At the r²SCAN+rVV10 level, the (10-11) surface plane of trigonal YbMg2Sb2 (P-3m1) (top layer Mg, then Sb) shows a direction-averaged surface stress (tensile positive) of 0.4 N/m.

According to hybrid DFT (HSE06), the O_i–P_Si center in zinc-blende Si0.5Ge0.5 (alloy in an ordered configuration) (remark: P_Si–O_i(+1) can rearrange into a lower defect) has a total magnetic moment in charge state +1 of 0 Bohr magnetons.

At the DFT (r2SCAN) level, a configurationally random alloy of AgGa(S1−xSex)2 (x = 0.75) (I-42d) shows a mixing enthalpy of 3.8 meV/atom, an interaction parameter Ω of 0.040 eV per shared site, a density of 5.40 g/cm³ and an excess volume relative to Vegard's law of -0.1 %.

At the r²SCAN+rVV10 level, the (001) surface plane of monoclinic Sr3ScSb3 (P2_1/c) (top layer Sr, then Sb, from the bulk band edges) shows an ionisation energy of 3.5 eV.

At the DFT (r2SCAN) level, hexagonal Al5C3N (P6_3mc) shows a distance between the nearest aluminum and nitrogen atoms of 1.84 angstrom and a distance between the nearest aluminum and carbon atoms of 1.89 angstrom.

According to DFT (r2SCAN), the (100) surface of Nb6MnRh (Pm-3) (ending in half a plane of Nb over Nb2Rh) has an E_vac − E_F of 4.0 eV.

As measured, SiC (4H, P63mc) has an electron affinity of 3.6 eV (300 K). At the DFT (r2SCAN) level, the (01-12) surface plane of 57R-silicon carbide (R3m) (top layer SiC (out of Si3C3), then SiC (out of Si4C4), half a plane of Si4C4, Si4C4, Si3C3 (out of Si4C4) and Si3C3, from the bulk band edges) shows a conduction band minimum below the vacuum level of 3.9 eV.

At the DFT (r2SCAN) level, the Nb_Ti–Mg_Ti center in rutile titanium dioxide (P4_2/mnm) (remark: sensitive to the host's soft mode; the host may rearrange around Mg_Ti–Nb_Ti(+1)) shows a (+/-) transition level above the valence band of -0.39 eV.